When orthorhombic CFe₂PZr [Cmcm, No. 63] is calculated with r²SCAN, the volume is 12.1 Å³/atom.
We ran HSE06+D3 on ZrS2Br2 [P-1] and found that its volume is 25.0 Å³/atom.
We ran r²SCAN+rVV10 on monoclinic CsPd₄Sb₄ [P2/m, No. 10] and found that its volume is 32.4 Å³/atom.
When BaPb3 [Pm-3m] is calculated with PBE, the volume is 34.0 Å³/atom.
When LiNi2Ga [Fm-3m] is calculated with r²SCAN, the volume is 11.2 Å³/atom.
We ran r²SCAN+rVV10 on orthorhombic BBe₂CsS₄ [Ima2, No. 46] and found that its volume is 22.2 Å³/atom.
When cubic AuBaSnSr [F4̄3m, No. 216] is calculated with r²SCAN, the volume is 33.1 Å³/atom.
We ran r²SCAN on monoclinic AlMg₃P₃ [P2₁/c, No. 14] and found that its volume is 21.6 Å³/atom.
When tetragonal Ga₂SeTeZr₂ [P4mm, No. 99] is calculated with r²SCAN+rVV10, the volume is 20.6 Å³/atom.
When tetragonal Mg₃Pd₁₃Sb₂ [I4/mmm, No. 139] is calculated with r²SCAN, the volume is 16.6 Å³/atom.
We ran BEEF-vdW on trigonal Pd₂Re₃ [P3̄m1, No. 164] and found that its volume is 15.2 Å³/atom.
We ran r²SCAN on tetragonal BaGeRh₂Si [I4mm, No. 107] and found that its volume is 21.0 Å³/atom.